Simulation summary

1. Al8Ga4La2NiPt (I4/mmm): DFT-PBEsol volume 18.1 Å³ per atom